compound & space group & method & remark & formation enthalpy [eV per atom] & lab value \\
\hline
monoclinic Sr₂GeS₄ & No. 11 & r2SCAN+D3(BJ) & doubtful: it includes the strain energy of another functional's geometry & -1.74 & - \\
triclinic Co₄As₂P₂SeS₃ & No. 1 & DFT-HSE06 & - & -0.51 & - \\
triclinic K₂I₃Cl & No. 2 & PET-OMAD-S (machine-learned potential) & - & -1.19 & - \\
trigonal SrLaAu₂Sb₂ & No. 164 & vdW-DF-cx & - & -0.89 & - \\
rhombohedral Cd₅SeTe₄ & No. 166 & DFT-r2SCAN & - & -0.44 & - \\
CdSe & P3221 & rVV10 & - & -0.50 & CdSe (hexagonal, P63mc): formation enthalpy -144.8 kJ/mol (298 K) \\
monoclinic BaCaPtO₃ & No. 12 & DFT-r2SCAN & - & -2.24 & - \\
Ta3W2 & I4/mmm & DFT-r2SCAN & - & -0.09 & - \\